Simulation summary

We ran harmonic transition-state theory on rev-vdW-DF2 on the reaction Rh(cod)* + O* → Rh(cyclo[CCH2CH2CHCHCH2CH2CH])* + OH* on Rh(211) (cod: 1,5-cyclooctadiene) (remark: this method missed its lab check on barriers) and found that its log10 of the forward rate constant in s⁻¹ at 200 °C, per site at unit coverages is 0.8, its log10 of the forward rate constant in s⁻¹ at 300 °C, per site at unit coverages is 2.8, its log10 of the forward rate constant in s⁻¹ at 400 °C, per site at unit coverages is 4.3 and its 300 °C reverse rate constant per site at unit coverages, log10(k/s⁻¹) is 0.2.

When a C atom (in C4H12NSi; bonded to 2 H, N and C; one of 2 alike) of reacted SiH3(NEt2) (split into C4H12NSi (on Al and O) and H (on Al)) on bare α-Al2O3(0001) (coverage 0.73 per nm²) is calculated with r²SCAN ΔSCF on r²SCAN+rVV10 geometries (remark: its lab check passed, but had no case like this; other products may be lower), the C 1s XPS binding energy referred to the vacuum level of the surface before adsorption and calibrated to a single measured peak is 291.04 eV.